| Crystal | Space group | Case | Theory | Remark | Result |
|---|---|---|---|---|---|
| Te-doped polar orthorhombic ZrO$_2$ (Pca2₁) with Te on 3.12% of cation sites | - | unstressed, disorder represented by a single Zr$_{31}$TeO$_{64}$ quasirandom cell | r2SCAN+rVV10 | - | crystal volume per cation-sublattice site 34.05 Å³; d$_{polar}$, anion average, referenced to fluorite sites 0.284 angstrom |
| CoSi$_2$ | Fm-3m | C1 (fluorite) structure, fully relaxed tensile deformation in the [221] direction | r2SCAN | - | spacing of the Si-Si neighbours stretched most by the load at 0% strain in tension 2.656 angstrom; spacing of the Si-Si neighbours stretched most by the load at 1% strain in tension 2.676 angstrom; spacing of the Si-Si neighbours stretched most by the load at 2.5% strain in tension 2.707 angstrom; spacing of the Si-Si neighbours stretched most by the load at 5% strain in tension 2.767 angstrom; spacing of the Si-Si neighbours stretched most by the load at 7.5% strain in tension 2.842 angstrom; spacing of the Si-Si neighbours stretched most by the load at 8.8% strain in tension 2.883 angstrom |
| V_O+2H complex in a-GaZnO (Ga:Zn = 1:2) | - | E$_F$ = E$_{CBM}$, μ referenced to ½O$_2$ and ½H$_2$ | HSE06 (relaxed in HSE06) | a learned potential made the glass; not checked against measurements | formation energy standard deviation among defect sites, charge +2 0.62 eV; formation energy standard deviation among defect sites, charge 0 0.39 eV |
| hydroxylated α-cristobalite SiO$_2$(101) (single silanols, 4.9 OH/nm²) | - | band of the O-H stretch of hydrogen-bonded OH bonded to Si (the higher in wavenumber of 2 such; one mode per cell) at the reacting site after the step O-H* + SiMe2(NMe2)2 → O-SiMe(NMe2)2* + CH4, computational cell 1.6 nm² in area | r2SCAN+rVV10 | the product may have lower forms | mean bond distance of the stretching bonds 0.974 angstrom; longitudinal Cartesian force constant between the bonded atoms 44.8 eV/Å²; d(H···O) 2.11 angstrom |
| Si$_3$Ti$_5$ | P6$_3$/mcm | nickel hopping between interstitial positions | r2SCAN | - | transition-state nickel magnetic moment 0.0 μ_B; relaxation volume at the saddle point 10.8 Å³; minimum Ni-Ti distance at the transition state 2.24 angstrom; minimum Ni-Si distance at the transition state 2.64 angstrom |
| AlPt | P2$_1$3 | isolated [111] nanowire with a diameter of 0.59 nm, made, 16-atom Al$_8$Pt$_8$ repeat unit, axial transport at 300 K | PBEsol + non-self-consistent spin-orbit coupling on rescaled r2SCAN geometries | not checked against measurements; partly reconstructed from the ideal cut | ballistic Landauer conductance 1.17 G₀; specific ballistic conductance G$_b$/A 0.331 ×10¹⁵ S/m²; ballistic conductance per area normalized to the bulk value 1.63; bulk-normalized conductivity (CRTA, same τ as bulk) 0.803 |
| the gas-phase reaction Mo(cyclo[CH2CHCHCHCHCHCH])(CO)2 + Si(NH2)4 → MoH(cyclo[CH2CHCHCHCHCHCH])(NHSi(NH2)3)(CO)2 | - | second reactant: a molecular model of an amino group; surface modeled: silicon nitride | ωB97M-V//ωB97X-D3(BJ) | not checked against measurements | enthalpy change from reactants to products at 298 K -35.0 kJ mol⁻¹; reaction Gibbs free energy (T = 100 °C, p = 1 bar) 32.9 kJ mol⁻¹; reaction Gibbs free energy (T = 200 °C, p = 1 bar) 52.1 kJ mol⁻¹; reaction Gibbs free energy (T = 300 °C, p = 1 bar) 71.1 kJ mol⁻¹; reaction Gibbs free energy (T = 400 °C, p = 1 bar) 90.2 kJ mol⁻¹ |
| H-terminated Si(001)-(2×1) stepped surface whose SB step edges are rebonded | - | reaction SiCl4(g) + H* → SiCl3* + HCl(g) (exchange with a surface group; the two bonds swap partners) at a surface Si atom that is rebonded to a step, slab model with a 4.73 nm² lateral cell | RPBE//r2SCAN+rVV10 | not checked against measurements | adsorption energy of the reactant before it reacts (negative values mean binding) 0.26 eV; E(separated products) − E(separated reactants) 0.75 eV; energy change from separated reactants to products still adsorbed on the surface 0.96 eV; product desorption energy -0.21 eV |
| perovskite compound KNbO$_3$ | - | (001) epilayer with -2% biaxial strain, sp. gr. P4mm, pseudocubic a ≤ b | LDA | not checked against measurements | length of lattice vector a 3.885 angstrom; lattice parameter b 3.885 angstrom; cell parameter along the c axis 4.057 angstrom; volume per formula unit 61.22 Å³; average cation–anion–cation bond angle between linked octahedra 172.6 ° |
| β-Si$_3$N$_4$(0001) with a mixed termination of 6.0 NH and 6.0 F per nm² | - | etch step (*N)2(*NH)SiF + CHF3(g) → (*N)2SiF2···*NH(CHF2) (CHF3 adding across the Si-N back bond (to *NH)), simulation box with 1.50 nm² in-plane area | r2SCAN+rVV10 | one edge is a state of the slab's back | highest occupied orbital energy of the initial slab on the absolute vacuum scale -6.26 eV; E$_{LUMO}$ (slab, before reaction, vs. vacuum) -1.67 eV |
| gas-phase dissociative ionization e⁻ + InH2(iPr) → InH2⁺ + iPr + 2 e⁻ | - | - | r2SCAN-D4//ωB97X-D3(BJ) | not checked against measurements | thermodynamic threshold energy at 0 K 8.78 eV |
| complex of one oxygen vacancy and 2 fluorine atoms near the a-HfO$_2$/a-InGaZnO$_4$ interface | - | 2.4 Å from interface 1 on the amorphous InGaZnO$_4$ side | HISS | one site in one model; includes a wider rearrangement of the stack; not checked against measurements | E$_B$ (positive = exothermic binding) from 2 atomic F, same charge 0 on both sides of the reaction 9.22 eV |